Simulation summary

At the r2SCAN meta-GGA level, Al on Zn's site next to Li on Zn's site in zinc-blende ZnSe (F-43m) (charge 0) shows a Bader charge of Se (one atom 1.4 Å from the defect's centre) of -1.16 e, a Bader charge of Se (mean over 2 atoms 3.1 Å from the defect's centre) of -1.05 e, a Bader charge of Se (mean over 2 atoms 3.2 Å from the defect's centre) of -0.89 e, a Bader charge of Zn (mean over 4 atoms 3.5 Å from the defect's centre) of 0.80 e, a Bader charge of Se (one atom 4.2 Å from the defect's centre, the lower in value of 2 sorts there) of -1.05 e and a Bader charge of Se (one atom 4.2 Å from the defect's centre, the higher in value of 2 sorts there) of -0.90 e.